Calculated properties

Q: What does LDA on r²SCAN+rVV10 geometries give for a free-standing (101) film of 6 cation layers cut from tetragonal (P42/nmc) ZrO2 (indexed on a 3.6 × 3.6 × 5.2 Å cell, bare, doped with 2 Nd for Zr and 1 O vacancy per 45 Å² cell, dopants in the middle layers) (remark: not checked against measurements; the doped film is only metastable; includes a rearrangement of a face)?
A: The Nd doping energy relative to hexagonal Nd2O3 as reactant and monoclinic ZrO2 as product is -0.148 eV per Nd and the absolute difference in vacuum-level step between the doped and undoped films is 0.48 eV.